Compound; Symmetry; Case; Theory; Remark; Formation enthalpy [eV]
ordered Hf₀.₂₅Zr₀.₅Ti₀.₂₅O₂; Cmm2, no. 35; neutral O vacancy (site 2 of 4), 24-atom cell, from the pure elements; PBE; doubtful: it includes the strain energy of another functional's geometry; 6.41
ordered In₀.₅Ga₀.₅Se; -; neutral Se vacancy (next to 1 Ga and 2 In) in a sheet, 48-atom cell, from the pure elements; PBEsol; -; 1.67
CoPt3Al6; P3m1; neutral Al vacancy (site 1 of 6), 30-atom cell, from the pure elements; PBEsol; -; 3.15
SSeSn; Imma, no. 74; neutral Se-on-S antisite, 24-atom cell, from the pure elements; PET-OMat-S (machine-learned potential); -; 0.07